Simulation summary

According to LDA, ZrSe2 (P-3m1) has a frequency of the lowest Γ-point optical mode (negative values denote imaginary frequencies) of 103.8 cm-1.
According to EAM (force field), trigonal Al₂Cu (P3̄m1, trigonal) (+2% biaxial (0001) strain at constant perpendicular cell length) has a frequency of the lowest Γ-point optical mode (negative values denote imaginary frequencies) of 144.4 cm-1.
According to GGA-PBEsol, tetragonal CaPd₂P₂ (I4/mmm, tetragonal) (+3% biaxial (001) strain at constant perpendicular cell length) has a frequency of the lowest Γ-point optical mode (negative values denote imaginary frequencies) of 77.25 cm-1.
According to PET-OMAD-S (machine-learned potential), Au2Bi (Fd-3m) (at 0.5 GPa) has a frequency of the lowest Γ-point optical mode (negative values denote imaginary frequencies) of 16.06 cm-1.
At the PET-OMat-S (machine-learned potential) level, trigonal PbSi₇C₈ (P3m1, trigonal) (5 GPa) shows a frequency of the lowest Γ-point optical mode (negative values denote imaginary frequencies) of 56.93 cm-1.
At the GFN1-xTB (tight binding) level, trigonal InGaP₂ (P3m1, trigonal) (shear strain of +1.5% between the [112̄0] and [11̄00] directions) shows a frequency of the lowest Γ-point optical mode (negative values denote imaginary frequencies) of 54.05 cm-1.
At the MACE-MPA-0 (machine-learned potential) level, cubic SrCaSn₂O₆ (Fm3̄m, cubic) shows a frequency of the lowest Γ-point optical mode (negative values denote imaginary frequencies) of -215.0 cm-1.
According to SevenNet-l3i5 (machine-learned potential), Co2PdNi2 (R-3m) has a frequency of the lowest Γ-point optical mode (negative values denote imaginary frequencies) of 71.00 cm-1.
According to GFN1-xTB (tight binding), cubic In₂PAs (F4̄3m, cubic) has a frequency of the lowest Γ-point optical mode (negative values denote imaginary frequencies) of 17.91 cm-1.
At the PET-MAD-S 1.6 (machine-learned potential) level, cubic TaAg₃ (Pm3̄m, cubic) shows a frequency of the lowest Γ-point optical mode (negative values denote imaginary frequencies) of 95.12 cm-1.
According to GGA-PBE, hexagonal SnGe (P6₃mc, hexagonal) has a frequency of the lowest Γ-point optical mode (negative values denote imaginary frequencies) of 38.02 cm-1.
At the PET-MAD-S 1.6 (machine-learned potential) level, CaF2-type NiSi₂ (under uniaxial strain of +3% in the [001] direction, other dimensions fixed) shows a frequency of the lowest Γ-point optical mode (negative values denote imaginary frequencies) of 286.1 cm-1.
According to GGA-PBEsol, FePb2TaO6 (Fm-3m) (remark: not the ground state) has a frequency of the lowest Γ-point optical mode (negative values denote imaginary frequencies) of -101.6 cm-1.
According to PET-MAD-S 1.6+D3(BJ) (machine-learned potential), hexagonal WMoO₄ (P6̄m2, hexagonal) (-1% strain applied along the [11̄00] axis) has a frequency of the lowest Γ-point optical mode (negative values denote imaginary frequencies) of 21.00 cm-1.
According to MACE-MPA-0 (machine-learned potential), tetragonal Sr₂ScNbO₆ (P4/mmm, tetragonal) has a frequency of the lowest Γ-point optical mode (negative values denote imaginary frequencies) of -168.4 cm-1.
According to PBE+D3(BJ), trigonal Se ((0001)-plane biaxial strain: +2%) has a frequency of the lowest Γ-point optical mode (negative values denote imaginary frequencies) of 120.6 cm-1.
According to PET-OMat-S (machine-learned potential), RbCuScN2 (P-4m2) has a frequency of the lowest Γ-point optical mode (negative values denote imaginary frequencies) of 47.73 cm-1.
According to PET-MAD-S 1.6 (machine-learned potential), trigonal Cd₃SeTe₂ (P3m1, trigonal) has a frequency of the lowest Γ-point optical mode (negative values denote imaginary frequencies) of 24.17 cm-1.
According to PBEsol+D3(BJ), HgZn2SeTe2 (P3m1) (-3.6% biaxial strain in the (0001) plane) has a frequency of the lowest Γ-point optical mode (negative values denote imaginary frequencies) of 19.88 cm-1.
At the PET-OMAD-S (machine-learned potential) level, tetragonal BaSrTi₂O₆ (P4/mmm, tetragonal) (+1.5% strain applied along the [001] axis) shows a frequency of the lowest Γ-point optical mode (negative values denote imaginary frequencies) of -203.7 cm-1.
According to GGA-PBEsol, hexagonal-diamond Ge (+3.6% biaxial (0001) strain at constant perpendicular cell length) (remark: doubtful) has a frequency of the lowest Γ-point optical mode (negative values denote imaginary frequencies) of 52.13 cm-1.
At the MACE-MPA-0 (machine-learned potential) level, rhombohedral Al₃AsS₃ (R3m, rhombohedral) shows a frequency of the lowest Γ-point optical mode (negative values denote imaginary frequencies) of 75.87 cm-1.
According to MACE-MPA-0 (machine-learned potential), Sr2TiVTe6 (P-3m1) has a frequency of the lowest Γ-point optical mode (negative values denote imaginary frequencies) of -46.06 cm-1.
According to PET-OMat-S (machine-learned potential), monoclinic PtAs₂ (C2/c, monoclinic) (at the lattice parameters of NiAs₂) has a frequency of the lowest Γ-point optical mode (negative values denote imaginary frequencies) of 51.30 cm-1.
According to PBE+D3(BJ), cubic AlSb (F4̄3m, cubic) (-1.6% strain applied along the [110] axis) has a frequency of the lowest Γ-point optical mode (negative values denote imaginary frequencies) of 318.3 cm-1.
At the GGA-PBE level, CaPbTi2O6 (Amm2) shows a frequency of the lowest Γ-point optical mode (negative values denote imaginary frequencies) of 81.39 cm-1, a mean electronic dielectric constant ε_∞ of 5.465 and a static refractive index n(0) averaged over directions of 2.338.
According to GGA-PBEsol, chalcopyrite AgAlS2 (I-42d) has a frequency of the lowest Γ-point optical mode (negative values denote imaginary frequencies) of 34.82 cm-1.
According to GGA-PBE, 2H-SiC has a frequency of the lowest Γ-point optical mode (negative values denote imaginary frequencies) of 257.0 cm-1 and a mean electronic dielectric constant ε_∞ of 7.053. In experiments on it, the electronic permittivity is 6.51 (2H, in the basal plane).
According to PET-MAD-S 1.6 (machine-learned potential), trigonal HgZnSSe (P3m1, trigonal) ((0001)-plane biaxial strain: +0.8%) has a frequency of the lowest Γ-point optical mode (negative values denote imaginary frequencies) of 18.93 cm-1.
At the GGA-PBE level, rhombohedral AlVC₂ (R3m, rhombohedral) shows a frequency of the lowest Γ-point optical mode (negative values denote imaginary frequencies) of 206.3 cm-1.
According to PBE+D4, a sheet of Sb₂Te₃ has a frequency of the lowest Γ-point optical mode (negative values denote imaginary frequencies) of 48.41 cm-1.
According to PET-OMat-S (machine-learned potential), PtRh3CuAl3 (P4mm) has a frequency of the lowest Γ-point optical mode (negative values denote imaginary frequencies) of 77.72 cm-1.